Simulation summary

Formula	Space group	Functional	Energy of mixing from CuInSe2 and AgInSe2 in the I-42d structure [meV/atom]
CuAgIn2Se4	No. 82	HSE06 hybrid DFT	5.242